1. isolated slab with 6 metal-atom layers built from bulk P21/c ZrO<sub>2</sub> in the (100) orientation, 1 NH<sub>3</sub> adsorbed on each surface per 28 Å² cell: r2SCAN+rVV10 (remark: not checked against measurements) longitudinal surface stress along the 5.23 Å edge of the surface cell (negative if compressive) 0.84 N/m, transverse surface stress (90° to the 5.23 Å cell axis, tensile > 0) -1.37 N/m, unsigned shear surface stress along the cell's 5.23 Å side 0.19 N/m
2. (001) face of bare monoclinic HfO<sub>2</sub>, ordered monolayer of the amine C4H11N (R-NH2 → RNH2*, R = butyl), molecules packed at 2.53 per nm², 2 to a cell: rev-vdW-DF2 (remark: not checked against measurements; includes a rearrangement of the surface) energy change per molecule on reaction of the gas with the uncoated surface (negative if energy is released) -2.06 eV, ΔE<sub>rxn</sub> per unit area (vs uncoated surface + gas, negative if exothermic) -5.2 eV/nm²
3. amorphous InGaZnO<sub>4</sub>, O atom (neighbours Zn at 2.04 Å (which has 4 O), In at 2.08 Å (4 O), In at 2.29 Å (6 O), In at 2.45 Å (5 O); 2.83 Å from the defect) at an O vacancy holding one H (charge +1; as H on metal; the missing O was bonded to 1 In and 2 Zn; nearest metals Zn at 2.0 Å, In at 2.1 Å, Zn at 2.3 Å, Ga at 2.8 Å and Ga at 3.0 Å): LAK ΔSCF on r2SCAN geometries (remark: not checked against measurements; a learned potential made the glass; without the cell's charged background, about 0.2 eV higher per unit of positive charge) ΔE<sub>B</sub>(O 1s) with respect to the pristine-film O average -0.22 eV
4. second transition state in the aqueous cleavage of the Si-N bond of Si(NHSiH3)3-NH2 (a cluster model of silicon nitride) by HF with H3PO4, 3 further explicit waters, etchant at 1 mol/L, its parts already together, associative path; at this point: H transfer: B3LYP-D4/C-PCM silicon–nitrogen separation along the bond to the leaving group 2.012 Å, magnitude of the imaginary frequency ν‡ 658 1/cm
5. Ru(CH3C(CH2)CHC(CH2)CH2)(EtCp) adsorbed on Ru(10-15): rev-vdW-DF2 adsorbate net charge from Bader charge analysis -0.71 e, ΔΦ<sub>ads</sub> at an area of 1.69 nm² per adsorbate -0.77 eV, highest-frequency harmonic mode of the adsorbate 3136 1/cm
6. SeEt2 adsorbed on α-cristobalite SiO2(101) with 4.9 single silanols per nm², coverage 0.61 × 10¹⁴ cm⁻², molecular state: rev-vdW-DF2//r2SCAN+rVV10 (remark: the same calculation in r2SCAN+rVV10 missed its lab check) binding energy to the surface (negative if bound) -0.69 eV
7. interstitial H in non-crystalline In-Zn oxide of metal ratio In:Zn = 1:2, +1 charge state, OH with O bonded to Zn×3 (1.99/2.03/2.12 Å), d(H···O) = 1.74 Å to the next O: r2SCAN (remark: a learned potential made the glass; this method's wavenumbers just missed their lab check) harmonic O-H stretching frequency 3265 1/cm, O-H bond length 0.986 Å, net atomic charge of H from Bader analysis 0.59 e
8. single Ni adatom on the Ni(111) surface: RPBE (remark: the same calculation in r2SCAN+rVV10 missed its lab check on barriers) hopping barrier along the easiest diffusion direction 0.096 eV
9. surface vacancy V_Cu on Al/Cu-terminated CuAl(20-1) (C2/m structure), ideal cut, cell with β = 125°: PBEsol + transition-state theory with r2SCAN vibrations (remark: the same calculation in r2SCAN missed its lab check on pure metals' adatoms; a lower path may exist; a lower form of the defect may exist; another, rearranged cut of this plane is lower; this ideal face wouldn't be stable in equilibrium) log10 of the in-plane defect diffusivity perpendicular to [0-10] in cm²/s at 300 °C -12.1, base-10 logarithm of the surface mass-transport coefficient δD in cm³ s⁻¹ across [0-10] at 100 °C, stoichiometric material -28.7, base-10 logarithm of the surface mass-transport coefficient δD in cm³ s⁻¹ across [0-10] at 300 °C, stoichiometric material -21.4, base-10 logarithm of the surface mass-transport coefficient δD in cm³ s⁻¹ across [0-10] at 400 °C, stoichiometric material -19.3
10. β-phase Si<sub>3</sub>N<sub>4</sub>(0001) (areal densities: OH 6.0 nm⁻², NH 6.0 nm⁻²), ordered monolayer of the aminosilane C14H16F17NSi (O-H* + R-SiMe2(NMe2) → O-SiMe2R* + HNMe2, R = 1H,1H,2H,2H-perfluorodecyl), molecules packed at 2 per nm², 1 to a cell: optB88-vdW on rev-vdW-DF2 geometries (remark: this kind of calculation missed its lab check; such changes were mostly too negative) ΔΦ (vacuum level shift, no band bending) -0.12 eV
11. polar Pca2₁ ZrO<sub>2</sub> containing Gd on 6.25% of cation sites together with compensating O-site vacancies on 1.56% of O sites, film orientation (001), biaxial strain +3%, one Zr<sub>30</sub>Gd<sub>2</sub>O<sub>63</sub> SQS, switching path: uniform, via Pbcm, oxygen through the cation planes: HSE06 on r2SCAN+rVV10 geometries (remark: not checked against measurements) ΔE<sub>sw</sub> (switching barrier) 200.9 meV per formula unit
12. OH- and H-covered (10-10) face of GaN (one OH on each topmost gallium, one H on each topmost nitrogen), etch step *Ga + *OH + HF(g) + HF(g) → *Ga-F + HF(g) + H2O(g) (HF turning OH into H2O, with a second HF as the proton's relay), simulation box with 0.99 nm² in-plane area: transition-state theory on r2SCAN+rVV10 (remark: not checked against measurements; a higher saddle may lie on the way; the products lie above the transition state; the saddle covers only a later part of the step) barrier-crossing rate constant from the first point on the reaction path at 25 °C, expressed as log10(k/s⁻¹) 10.2, barrier-crossing rate constant from the first point on the reaction path at 250 °C, expressed as log10(k/s⁻¹) 11.0, barrier-crossing rate constant from the first point on the reaction path at 600 °C, expressed as log10(k/s⁻¹) 11.4
13. amorphous multicomponent oxide with In, Ga and Zn cations in a mole ratio of 2:1:1, Ga atom (neighbours O at 1.84, 1.86 and 1.95 Å; nearest metal Zn at 2.83 Å; 1.81 Å from the defect) with the most spin in its sphere at an O vacancy (charge +1; the missing O was bonded to 1 Ga and 2 Zn; nearest metals Ga at 1.8 Å, Zn at 2.0 Å, Zn at 2.8 Å, Zn at 3.0 Å and Zn at 3.3 Å): LAK on r2SCAN geometries (remark: not checked against measurements; a learned potential made the glass; the isotropic part lacks core polarization; this form is never the stable one in HSE06) isotropic hyperfine parameter for ⁶⁹Ga 2303 MHz, ⁶⁹Ga principal hyperfine coupling (smallest in magnitude) 2223 MHz, ⁶⁹Ga hyperfine principal value (intermediate in magnitude) 2224 MHz, largest-magnitude ⁶⁹Ga A-tensor principal component 2462 MHz
14. gaseous MoF2⁺, quartet, cation of: molybdenum difluoride: ωB97X-D3(BJ) harmonic wavenumber of normal mode 1 of 3 in order of increasing frequency 162 1/cm, harmonic wavenumber of normal mode 2 of 3 in order of increasing frequency 775 1/cm, harmonic wavenumber of normal mode 3 of 3 in order of increasing frequency 778 1/cm
15. Ba-Mo co-doped m-HfO<sub>2</sub> (P21/c), 6.25 cat% Ba and 6.25 cat% Mo, no applied stress, one SQS realization with cell contents Hf<sub>28</sub>Ba<sub>2</sub>Mo<sub>2</sub>O<sub>64</sub>: r2SCAN+rVV10 (remark: not checked against measurements) Hill bulk modulus, B<sub>H</sub> 176 GPa, G<sub>H</sub> 62 GPa
16. gaseous TeCl4, name: tellurium tetrachloride: B2GP-PLYP-D3(BJ)//ωB97X-D3(BJ) (remark: not checked against measurements) vertical IE 10.37 eV, adiabatic IE 9.97 eV, vertical electron affinity (VEA) 1.74 eV, negative-ion vertical detachment energy 4.43 eV
17. adsorbed CH<sub>3</sub>C(C)CH<sub>2</sub> on Al-terminated RuAl(100): RPBE//rev-vdW-DF2 (remark: the same calculation in rev-vdW-DF2 missed its lab check) E<sub>f</sub> (vs. CH<sub>4</sub>(g), H<sub>2</sub>(g)) 5.11 eV
18. surface reaction of acac ligands with adsorbed NH<sub>3</sub> to adsorbed Hacac and NH<sub>2</sub> on Rh(211), Hacac: acetylacetone (enol), acac: acetylacetonate: rev-vdW-DF2 breaking N-H bond distance at the TS 1.46 Å, O-H separation at the saddle point for the nascent bond 1.13 Å, ν<sub>imag</sub> of the transition state (magnitude, slab frozen) 946 1/cm, net Bader charge on the adsorbate in the activated complex -0.61 e, zero-point energy correction to the forward activation energy -0.15 eV
19. GaAs (F-43m), undissociated 60° dislocation, Burgers vector 1/2⟨110⟩, line along ⟨110⟩, glide plane (111), core structure: Ga core: glide set, with a 5/7 ring and a single period; As core: glide set, with a 5/7 ring and its core atoms paired along the line, dipole array with cores 20 Å apart: dielectric-dependent r2SCAN hybrid on r2SCAN geometries (remark: not checked against measurements) E/L (core + elastic), As/Ga core average 1.012 eV/Å
20. Ir(acac)3 on Ir(211), acac: acetylacetonate: detailed balance with unit sticking on rev-vdW-DF2 (remark: this method missed its lab check on binding energies) log10 of the rate constant for desorption in s⁻¹ at 200 °C -12.7, log10 of the rate constant for desorption in s⁻¹ at 300 °C -6.7, log10 of the rate constant for desorption in s⁻¹ at 400 °C -2.6
21. Co_i (intralayer) in free-standing monolayer 1T-PtSe<sub>2</sub>: HSE06 (remark: such sites, shapes and spins missed their lab check) Bader (QTAIM) charge of the Co atom, q = -1 0.88 e
22. h-ZrRuP (P-62m), r2SCAN-relaxed structure: LAK + Boltzmann transport with a constant mean free path (remark: not checked against measurements) three-axis average of the transverse orbital MR at a field-mean free path product of 100 T nm 2.4 %, three-axis average of the transverse orbital MR at a field-mean free path product of 1000 T nm 55 %, three-axis-averaged longitudinal orbital magnetoresistance at Bλ = 100 T·nm 1.2 %, three-axis-averaged longitudinal orbital magnetoresistance at Bλ = 1000 T·nm 27 %
23. Mo<sub>2</sub>N (I4<sub>1</sub>/amd), vacancies created by randomly removing N atoms, 12.0 defects per 100 lattice sites, i.e. 36% of the N sublattice: LDA on PBEsol geometries (remark: the perfect host distorts too; even the perfect host changes shape in PBEsol, so it may not keep this structure; a cell changed shape, which a film might not allow) density of states at the Fermi level 0.67 states/(eV atom)
24. pseudomorphic Fe overlayer on Rh(111): RPBE (remark: the same calculation in r2SCAN+rVV10 missed its lab check on wetting) ΔE<sub>f</sub> (ML 1) per atom vs. unstrained bulk metal, negative for wetting 0.14 eV, formation energy of the first monolayer per unit area, from the bulk metal and the bare substrate 0.35 J/m², per-atom atomization energy of the first adsorbed monolayer, to free atoms and the bare substrate 4.13 eV, subsurface burial energy of the first monolayer, per atom (negative if burial is favored) -0.40 eV
25. Cu<sub>2</sub>O(100) with bridging OH at an areal density of 5.6/nm², standing in for copper's native oxide, bis(ethylcyclopentadienyl)ruthenium adsorbed on a full inhibitor layer of butylphosphonic acid (bound by BuPO3H2 + OH* → PC4H10O3* + H2O; 5.6 per nm²), less one molecule per cell,, 1.43 nm² of surface per supercell: optB88-vdW//r2SCAN+rVV10 (remark: not checked against measurements; the reference layer relaxed to a lower form) adsorption energy of the intact molecule, negative when bound -0.98 eV
26. amorphous In-Zn oxide (In:Zn = 1:3), O atom (bonded to 1 In and 3 Zn; 2.74 Å from the defect) at an O vacancy holding one H (charge +1; as H on metal; the missing O was bonded to 1 In and 3 Zn; nearest metals In at 1.9 Å, Zn at 2.0 Å, Zn at 2.0 Å, Zn at 2.3 Å and Zn at 3.4 Å): r2SCAN (remark: such values missed their lab check; a learned potential made the glass; includes a lasting rearrangement of the glass) ¹⁷O C_Q -2.41 MHz, electric field gradient asymmetry parameter 0.82
27. clean (100) surface of ZrN, etch step *NH + HCl(g) → Cl (on 1 Zr) + *NH-H (HCl splitting its H-Cl bond; once the site has reacted with 1 HCl), periodic surface cell, 1.36 nm² in area: transition-state theory on rev-vdW-DF2//r2SCAN+rVV10 (remark: not checked against measurements; a barrierless path may exist) log10 of the pseudo-first-order rate constant in s⁻¹ per free site, from the gas at 1 Torr and 600 °C 4.4, log10(k/s⁻¹) from the adsorbed state at 25 °C 6.5, log10(k/s⁻¹) from the adsorbed state at 250 °C 9.4, log10(k/s⁻¹) from the adsorbed state at 600 °C 10.9
28. the reaction W((CH3)3CN)2(N(CH3)2)2(g) + 2 SiHCl3(g) + 3 H2(g) → WSi2(s) + 2 CH3C(CH2)CH3(g) + 2 CH3NCH2(g) + 6 HCl(g) + 2 NH3(g): r2SCAN+rVV10//rev-vdW-DF2 (remark: this method missed its lab check, putting depositions too far uphill) ΔE<sub>rxn</sub> (electronic) 6.50 eV, reaction free energy at 200 °C with each gas at 1 bar 1.88 eV, reaction free energy at 300 °C with each gas at 1 bar 0.95 eV, reaction free energy at 400 °C with each gas at 1 bar 0.04 eV
29. monolayer H-terminated Si(111) (one H per top Si atom) after adsorbing 3.5 HF molecules per nm², removal of one surface atom as SiF2(g), periodic surface cell, 1.15 nm² in area: r2SCAN+rVV10 (remark: not checked against measurements; a rebuilt layer, which a real surface needn't reach; an upper bound) minimum removal energy over the sites sampled, any ligands coming from the surface 2.41 eV
30. gaseous C6F12O, name: perfluoro(2-methyl-3-pentanone): r2SCAN-D4//ωB97X-D3(BJ) (remark: this method's mean absolute error is over its lab check's limit) vertical IE 10.90 eV, electron affinity E(optimized neutral) − E(optimized anion) 1.85 eV
31. non-crystalline Al<sub>2</sub>O<sub>3</sub> with 7.2 surface OH groups per square nanometer, reaction O-H* + SiMe(NMe2)3 → O-SiMe(NMe2)2* + HNMe2 (SiMe(NMe2)3 = tris(dimethylamino)(methyl)silane), 1.11 nm² of surface per supercell: HSE06-D3(BJ)//r2SCAN+rVV10 (remark: not checked against measurements; one patch of a glass that a learned potential made; the slab has a lower form) ΔE, separated reactants → separated products -1.25 eV
32. NH<sub>3</sub>* → NH<sub>2</sub>* + H* on Mo(110) precovered with 12.5 CO/nm², slab area 1.12 × 10⁻¹⁴ cm² per cell: RPBE//rev-vdW-DF2 ΔΔE_TS (covered − clean, each vs. gas phase) 1.26 eV